Calculated properties

GFN1-xTB (tight binding) run on tantalum niobium tungsten sulfide (TaNbW2S8) in P-6m2, #187, nitrogen substitutional on sulfur (site 2 of 4), site fraction 1/24 finished: density of states within about 0.4 eV of the Fermi energy = 0.564 states/eV per atom
DFT-r2SCAN run on MnCO3 in P2/c, (010) surface, 14.3 Å film (remark: not the ground state) finished: magnetization M = 1.00 Bohr magnetons per atom
DFT-PBEsol run on cobalt silicide (Co5Si) in P4/mmm, #123, (101)-oriented surface, 5.0 Å thick film finished: density of states within about 0.2 eV of the Fermi energy = 1.202 states/eV per atom, spin polarisation near the Fermi level = -55.86 %, largest single-site spin moment (m_max) = 1.870 μB
DFT-r2SCAN run on Mg2ZrPt3 intermetallic in P-3m1, #164, neutral zirconium-on-platinum antisite defect (next to 4 Mg and 4 Zr), 36 atoms per supercell, pure elements as reference finished: defect formation energy = 2.85 eV
DFT-r2SCAN run on Ba2Au2Al6Si3 in I4mm, Hg substituting for Al (next to 1 Al and 4 Au), 1 in 12 finished: energy of substitution = 0.90 eV
WC run on AgSbS2 in P4mm, #99 (remark: doubtful: it includes the strain energy of another functional's geometry) finished: enthalpy of formation = -0.15 eV atom⁻¹ [measured: AgSbS2 (phase not stated): formation enthalpy -103 kJ/mol (298 K, EMF)]
BEEF-vdW run on hafnium gallium carbide (Hf2GaC) in R3m, #160 finished: density of states within about 0.4 eV of the Fermi energy = 0.336 states/eV per atom
TM run on RuIr3 intermetallic in Pm-3m, #221, (111)-oriented surface, 4.4 Å thick film finished: calculated band gap = 0.00 eV
DFT-r2SCAN run on melilite-type Be2Y2SiO7, neutral yttrium self-interstitial, cell size N_atoms = 48 finished: total spin moment per cell = 1 μB
N12 run on lead oxide (Pb3O4) in Pbam, #55 finished: calculated widest band gap in the vicinity of the Fermi level = 1.138 eV, calculated E_LUMO − E_HOMO = 1.138 eV [measured: Pb3O4 (P42/mbc): band gap 2.1 eV (n-type)]
DFT-r2SCAN run on PbCd4Te5 in Imm2, (100) surface, 9.2 Å film finished: valence band maximum below the vacuum level = 5.20 eV
DFT-HSE06 run on Cu2CdGeSe2Te2 in Fmm2, #42, bismuth substitutional on tellurium, site fraction 1/8 (remark: doubtful: a missing or small moment may come from starting with too little spin, or none) finished: density of states within about 0.4 eV of the Fermi energy = 0.096 states/eV per atom